| Formula | System | Theory | Remark | Mean In 3d core-level binding-energy shift over 16 sites (relative to the In mean in the defect-free film) [eV] | In 3d chemical shift with respect to the average In 3d binding energy in the defect-free film, lowest of 16 sites [eV] | Highest of 16 site-resolved indium 3d binding-energy shifts, with the indium mean in the defect-free film taken as zero [eV] | 1-sigma scatter of the indium 3d core-electron binding energy shift (ΔCEBE) across 16 sites [eV] | ΔEB(In 3d) relative to the In average in the defect-free film (mean of the 10 sites coordinated to 5 O) [eV] | ΔEB(In 3d) relative to the In average in the defect-free film (mean of the 6 sites coordinated to 6 O) [eV] |
|---|---|---|---|---|---|---|---|---|---|
| InGaZnO4 quenched into the amorphous state at 270 K ps⁻¹ | random atom, defect-free | HSE06 ΔSCF on r²SCAN geometries | not checked against measurements; a learned potential made the glass | 0.09 | -0.29 | 0.58 | 0.25 | 0.19 | -0.09 |